Computed values

isolated neutral Lu–Ta atom pair, different orbitals for different spins, lowest state found
functional: scalar-relativistic r2SCAN
net number of unpaired spins at a separation of 1.2 Å: 2
net number of unpaired spins at a separation of 1.3 Å: 2
net number of unpaired spins at a separation of 2 Å: 2
net number of unpaired spins at a separation of 2.2 Å: 2